DFT results

Formula & Space group & measured & Functional & Remark & ΔE$_{f}$ [eV/atom] \\
\hline
Cr$_{3}$Fe$_{4}$S$_{8}$Ti & P$\bar{3}$m1, trigonal & - & LDA & not the ground state; doubtful: it includes the strain energy of another functional's geometry & -0.55 \\
SnPb2Si3Ge6 & Cm & - & PBEsol & - & 0.16 \\
Cs4Sb3As3 & Cm & - & r²SCAN & doubtful: it includes the strain energy of another functional's geometry & -0.54 \\
NbSi$_{4}$Ti & F222, orthorhombic & - & PBE & doubtful: it includes the strain energy of another functional's geometry & -0.56 \\
cerium hexaboride (CeB$_{6}$) & Pm$\bar{3}$m, cubic & formation enthalpy -81 kcal/mol, or -0.502 eV/atom (298 K) & PBEsol & - & -0.50 \\
CdS$_{3}$Zr & R$\bar{3}$c, rhombohedral & - & PBE & - & -1.07 \\
AlGaSe$_{4}$Zn & I$\bar{4}$, tetragonal & - & SevenNet-0 (machine-learned potential) & - & -0.75 \\
Cd$_{2}$HgSe$_{5}$Zn$_{2}$ & Cm, monoclinic & - & PBE & - & -0.56 \\
Ag$_{2}$As$_{2}$S$_{3}$Se$_{3}$ & Cm, monoclinic & - & PBE+rVV10L & doubtful: it includes the strain energy of another functional's geometry & 0.00 \\
LaPt$_{3}$Zn$_{2}$ & Cmmm, orthorhombic & - & SevenNet-l3i5 (machine-learned potential) & - & -0.81 \\
AgInTe2 & R3m & AgInTe2 (I-42d): formation enthalpy -123 kJ/mol & PBEsol & - & -0.04 \\
CoIrSi$_{2}$ & P2$_{1}$, monoclinic & - & SevenNet-l3i5 (machine-learned potential) & - & -0.58 \\
MgO$_{2}$Sn & P4/nmm, tetragonal & - & PBE+D3 & doubtful: it includes the strain energy of another functional's geometry & -1.59 \\
S$_{4}$TaZr & P2/m, monoclinic & - & LDA & doubtful: it includes the strain energy of another functional's geometry & -1.44 \\
C$_{6}$Cr$_{3}$NbTa$_{2}$ & Pmmm, orthorhombic & - & LDA & doubtful: it includes the strain energy of another functional's geometry & -0.18 \\
Zr2NbC2N & P-3m1 & - & PET-OMAD-S (machine-learned potential) & - & -1.24 \\